TaC in Fm-3m, Sc migration by the vacancy mechanism, on Ta's site, paired with a vacancy of Ta; optB86b-vdW on r2SCAN geometries (remark: the same calculation in r2SCAN missed its lab check; a saddle isn't fully relaxed); extrinsic diffusion activation energy (fixed vacancy concentration) 5.79 eV
gas-phase reaction GeH(NH2)3 + NH3 → Ge(NH2)4 + H2; PW6B95-D3(BJ)//ωB97X-D3(BJ); enthalpy of reaction at 298 K -15.8 kJ/mol
Ni3Si in Pm-3m, Y migration by the vacancy mechanism, on Ni's site, paired with a vacancy of Ni; optB86b-vdW on r2SCAN geometries (remark: not checked against measurements); impurity–vacancy binding energy (positive if attractive) 1.37 eV
monoclinic HfO2, rhenium-on-hafnium substitution (Re_Hf); DD-RSH-CAM; d_min(Re–O), q = -4 2.01 angstrom; Re displacement from the ideal lattice site, charge state -4 0.55 angstrom
boundary diffusion of Al in hcp Ru along the (11-24)[1-100] symmetric tilt boundary; DFT-r2SCAN (remark: this method missed its lab check); Ea along [1-100], with any defect formation energy included 2.79 eV; Ea along [22-4-3], with any defect formation energy included 2.42 eV; activation energy difference relative to bulk diffusion, along the easiest direction -2.33 eV; lowest grain-boundary diffusion activation energy relative to bulk, including the segregation energy -2.84 eV
reaction Zr(CH3CH(CH2)CH3)Br3* + H* → ZrBr3* + CH3CH(CH3)CH3* on Al-terminated D023-ZrAl3(110); harmonic transition-state theory on rev-vdW-DF2 (remark: this method missed its lab check on barriers); log₁₀(k1/s⁻¹), forward step, per site with θ = 1 for each adsorbed reactant, T = 200 °C 5.1; log₁₀(k1/s⁻¹), forward step, per site with θ = 1 for each adsorbed reactant, T = 300 °C 6.6; log₁₀(k1/s⁻¹), forward step, per site with θ = 1 for each adsorbed reactant, T = 400 °C 7.6; 300 °C reverse rate constant per site at unit coverages, log10(k/s⁻¹) 6.7
a-SiO2 surface at a coverage of 4.1 OH/nm², band of the O-H stretch of weakly hydrogen-bonded OH bonded to Si (one mode per cell) at the reacting site after the step O-H* + O-MoOCl3* → (O)2MoOCl2* + HCl (earlier: MoOCl4 binds at O-H and loses Cl as HCl), A_cell = 1.5 nm²; r2SCAN+rVV10 (remark: such values missed their lab check in r2SCAN+rVV10; one small patch, and a learned potential made the glass; the product may have lower forms); harmonic frequency 3618 cm^-1; harmonic vibrational frequency upon H-to-D isotopic substitution 2633 cm^-1
clean α-Al2O3(0001), reaction AlCl3(CH3CN)* + CH3CN(g) → AlCl3(CH3CN)2* at a top Al atom (originally bonded to 3 O), A = 1.37 nm² per surface cell; rev-vdW-DF2//r2SCAN+rVV10 (remark: not checked against measurements; a state may be metastable; crowded by its periodic images); energy of reaction for ligand uptake -0.55 eV